Co at the Σ7 (111) twist grain boundary in fcc Cu, number of solute atoms per unit GB area = 0.86 nm⁻² by RPBE (remark: the same calculation in r2SCAN missed its lab check; the solute's site lies off the boundary plane) -> segregation energy from its most stable site in bulk Cu (negative if bound) (most stable site) 0.00 eV